Calculated properties

With r²SCAN, we obtain for ZrMnSn (space group #194) a C<sub>abs</sub>/V of a small sphere in water (400–700 nm) of 14 μm²/μm³ and a C<sub>abs</sub>/V of a small sphere in water (700–1350 nm) of 5.6 μm²/μm³.